Computed values

Crystal & Symmetry & Method & Remark & Alloy formation enthalpy from the R-3c parent compounds GaYO3 and GaLaO3 [meV/atom] \\
\hline
Ga2LaYO6 & R32 & r2SCAN & doubtful: the cell and its end members may not have kept one structure & 12.51 \\